Computed values

We ran a mean-field microkinetic model on r2SCAN+rVV10//rev-vdW-DF2 (worse than guessing on published processes) on thermal ALD of MoSi2 on Si-terminated hexagonal MoSi2(10-11) from MoBr4, then SiH4, then H2 (doses: 10 Pa for 2 s then 100 Pa for 10 s then 100 Pa for 10 s, with 5 s purges) (remark: this model missed its lab check; growth from the precursor alone may be false; some by-products' volatility is assumed; saturation is unsure, as dense layers rebuild the surface; self-limited growth; the amount may depend on the film's assumed reach; the outcome rests on a by-product's vapour pressure, which is very unsure) and found that its net Mo loading per cycle at T = 400 °C is 7.2 atoms/nm² and its net Si loading per cycle at T = 400 °C is 14 atoms/nm².